Simulation summary

formula	space group	theory	result
triclinic Ti2Pt2S6TeSe	P1, No. 1	r²SCAN+D3(BJ)	ρ 6.052 g/cc; average nearest-neighbor distance ⟨dNN⟩ 2.388 Å; a-axis length 6.629 Å; lattice constant b 6.891 Å; c 6.899 Å; mean separation ⟨d⟩ between selenium and its 3 closest neighbors 2.542 Å
monoclinic Ta2ZnBrCl5	Cm, No. 8	r²SCAN+D3(BJ)	ρ 6.012 g/cc; average nearest-neighbor distance ⟨dNN⟩ 2.464 Å; a-axis length 14.27 Å; lattice constant b 3.322 Å; c 8.456 Å; β (conventional cell) 109.4 deg
Cu3NiAl4	P4/mmm	r2SCAN	ρ 5.904 g/cc; average nearest-neighbor distance ⟨dNN⟩ 2.517 Å; a-axis length 5.842 Å; c 2.945 Å; mean separation ⟨d⟩ between copper and its 8 closest neighbors 2.550 Å
monoclinic ordered TiSe2.5S0.5	Pm, No. 6	HSE06+D3	ρ 5.156 g/cc; average nearest-neighbor distance ⟨dNN⟩ 2.393 Å; a-axis length 5.211 Å; lattice constant b 3.509 Å; c 9.283 Å; β (conventional cell) 97.43 deg
monoclinic Cs2BaCdHgS4	Cm, No. 8	r2SCAN	ρ 4.790 g/cc; average nearest-neighbor distance ⟨dNN⟩ 2.837 Å; a-axis length 16.91 Å; lattice constant b 4.404 Å; c 8.389 Å; β (conventional cell) 110.4 deg
monoclinic VHf2Se2S4	C2/m, No. 12	r²SCAN+rVV10	ρ 5.851 g/cc; average nearest-neighbor distance ⟨dNN⟩ 2.471 Å; a-axis length 6.214 Å; lattice constant b 10.68 Å; c 5.937 Å; β (conventional cell) 90.12 deg
triclinic Co4Pd5PtNi2	P1, No. 1	PBEsol	ρ 11.68 g/cc; average nearest-neighbor distance ⟨dNN⟩ 2.498 Å; a-axis length 5.287 Å; lattice constant b 5.290 Å; c 6.852 Å; mean separation ⟨d⟩ between palladium and its 12 closest neighbors 2.651 Å
monoclinic Cd2Zn4S2Te3Se	C2, No. 5	HSE06	ρ 5.847 g/cc; average nearest-neighbor distance ⟨dNN⟩ 2.559 Å; a-axis length 8.259 Å; lattice constant b 19.23 Å; c 4.181 Å; β (conventional cell) 120.0 deg
monoclinic Ba4Si2Te7S	Pm, No. 6	r2SCAN	ρ 4.772 g/cc; average nearest-neighbor distance ⟨dNN⟩ 2.660 Å; a-axis length 7.054 Å; lattice constant b 11.22 Å; c 7.180 Å; β (conventional cell) 110.4 deg
orthorhombic ZrTi3Ta4Ge4	Amm2, No. 38	r2SCAN	ρ 9.880 g/cc; average nearest-neighbor distance ⟨dNN⟩ 2.678 Å; a-axis length 5.398 Å; lattice constant b 5.398 Å; c 14.41 Å; mean separation ⟨d⟩ between titanium and its 5 closest neighbors 2.728 Å
Sc2Hf2CoIrCu2	P-4m2	PBEsol	ρ 10.66 g/cc; average nearest-neighbor distance ⟨dNN⟩ 2.743 Å; mean separation ⟨d⟩ between iridium and its 8 closest neighbors 2.773 Å; mean separation ⟨d⟩ between cobalt and its 8 closest neighbors 2.733 Å
Cd2Hg4Zn6Te9Se3	Fmm2	r2SCAN	ρ 6.419 g/cc; average nearest-neighbor distance ⟨dNN⟩ 2.646 Å; a-axis length 8.790 Å; lattice constant b 8.797 Å; c 37.53 Å; mean separation ⟨d⟩ between selenium and its 4 closest neighbors 2.558 Å
Mo3WSe4S4	Cm	r²SCAN+D3(BJ)	ρ 6.573 g/cc; average nearest-neighbor distance ⟨dNN⟩ 2.439 Å; a-axis length 26.10 Å; lattice constant b 3.234 Å; c 5.590 Å; β (conventional cell) 101.2 deg
rhombohedral Sn6CuAg5	R-3, No. 148	r2SCAN	ρ 8.108 g/cc; average nearest-neighbor distance ⟨dNN⟩ 2.737 Å; a-axis length 7.500 Å; c 16.59 Å; mean separation ⟨d⟩ between copper and its 8 closest neighbors 2.730 Å; mean separation ⟨d⟩ between silver and its 8 closest neighbors 2.857 Å
orthorhombic Ca2Y4Au4ZnAgIn6	Imm2, No. 44	r2SCAN	ρ 8.412 g/cc; average nearest-neighbor distance ⟨dNN⟩ 2.924 Å; a-axis length 7.702 Å; lattice constant b 13.62 Å; c 7.850 Å; mean separation ⟨d⟩ between silver and its 9 closest neighbors 2.944 Å
cubic Ti4Fe3RuAl8	P-43m, No. 215	HSE06	ρ 5.247 g/cc; average nearest-neighbor distance ⟨dNN⟩ 2.569 Å; a-axis length 5.981 Å; mean separation ⟨d⟩ between ruthenium and its 8 closest neighbors 2.623 Å; mean separation ⟨d⟩ between iron and its 8 closest neighbors 2.579 Å
monoclinic Hf3ZrIr4Sn4	Pm, No. 6	r2SCAN	ρ 13.34 g/cc; average nearest-neighbor distance ⟨dNN⟩ 2.719 Å; a-axis length 6.926 Å; lattice constant b 4.261 Å; c 7.890 Å; β (conventional cell) 90.15 deg
CrSb3Se8	R-3m	r²SCAN+rVV10	ρ 5.709 g/cc; average nearest-neighbor distance ⟨dNN⟩ 2.623 Å; a-axis length 7.567 Å; c 18.46 Å; mean separation ⟨d⟩ between selenium and its 3 closest neighbors 2.687 Å
orthorhombic Ti3Ru4Al	Pmmm, No. 47	r2SCAN	ρ 8.451 g/cc; average nearest-neighbor distance ⟨dNN⟩ 2.616 Å; a-axis length 3.057 Å; lattice constant b 4.290 Å; c 8.613 Å; mean separation ⟨d⟩ between titanium and its 8 closest neighbors 2.636 Å
orthorhombic Sn2Ge6Se6TeS	Imm2, No. 44	HSE06	ρ 5.588 g/cc; average nearest-neighbor distance ⟨dNN⟩ 2.626 Å; a-axis length 8.134 Å; lattice constant b 8.161 Å; c 11.70 Å; mean separation ⟨d⟩ between tellurium and its 6 closest neighbors 2.974 Å
Mg3HgSe2Te2	Amm2	PBEsol	ρ 4.738 g/cc; average nearest-neighbor distance ⟨dNN⟩ 2.649 Å; a-axis length 4.420 Å; lattice constant b 8.809 Å; c 12.36 Å; mean separation ⟨d⟩ between magnesium and its 4 closest neighbors 2.681 Å
triclinic Na8Mo2N4SO3	P1, No. 1	HSE06	ρ 2.894 g/cc; average nearest-neighbor distance ⟨dNN⟩ 2.086 Å; a-axis length 6.164 Å; lattice constant b 6.212 Å; c 8.782 Å; average O nearest-neighbor distance 1.864 Å
orthorhombic Hg4Sn2SiGeAs8	Amm2, No. 38	r2SCAN	ρ 6.768 g/cc; average nearest-neighbor distance ⟨dNN⟩ 2.511 Å; a-axis length 8.340 Å; lattice constant b 8.338 Å; c 12.28 Å; mean separation ⟨d⟩ between silicon and its 4 closest neighbors 2.400 Å
monoclinic Sr6TeSe2I6	C2/m, No. 12	HSE06+D3	ρ 4.280 g/cc; average nearest-neighbor distance ⟨dNN⟩ 3.216 Å; a-axis length 8.037 Å; lattice constant b 13.91 Å; c 11.24 Å; β (conventional cell) 103.8 deg